Compound, Symmetry, Theory, Result
RbNb2PS10, Pc, r2SCAN meta-GGA, linear pressure coefficient of Eg -84.0 meV/GPa; calculated band gap volume deformation potential 0.97 eV; calculated logarithmic volume derivative of the minimum direct bandgap 0.91 eV; B 11.6 GPa
Ba3BeZr6Cl18, R-3c, r2SCAN+rVV10, E_f -2.29 eV per atom
CsCr2TiO8, C2/m, r2SCAN+U, volume per atom 17.4 Å3/atom
Ca3Cu3Al8, C2/m, r2SCAN meta-GGA, number of electrons in occupied 3d states per Cu atom 9.7; normalized first moment of the occupied Cu 3d projected density of states about EF -3.54 eV; number of electrons in occupied 3p states per Al atom 2.5; normalized first moment of the occupied Al 3p projected density of states about EF -2.97 eV